Computed values

Formula	Symmetry	Method	Computed VBM–CBM gap [eV]	observed
ScPd2Zn9	R-3m	r2SCAN	0.00	-
tantalum pentoxide	Pbam	HSE06	4.59	Ta2O5 (phase not stated): band gap 4.0 eV
Au$_{5}$Zn$_{3}$	Cmmm	r2SCAN	0.00	-
Ce₄US₅	I4/m	HSE06	0.00	-
La₄SiSbTe₂	P2/m	r²SCAN+rVV10	0.00	-
Sc$_{3}$AuZn$_{2}$	P4/mmm	r2SCAN	0.00	-
Sr$_{3}$MgGa$_{3}$	Cmcm	r2SCAN	0.00	-
BiSc3N2	P63/mmc	HSE06	0.00	-
barium tungstate	Cmcm	HSE06	3.48	-
SrAgGa3	I-4m2	r2SCAN	0.00	-
ScMg3Ag	C2/m	r2SCAN	0.00	-
BaSc$_{2}$Si$_{3}$O$_{10}$	P2$_{1}$/m	GW (G0W0 from r²SCAN)	8.31	-
Sr$_{3}$Cu$_{2}$Zn$_{4}$	C2/m	r2SCAN	0.00	-
Pb2NiPaS5	Cmc21	r2SCAN	0.46	-
K2NiH6	Fm-3m	HSE06	4.63	-
beryllium telluride	P4$_{2}$/mnm	r2SCAN	2.31	BeTe (F-43m): band gap 2.8 eV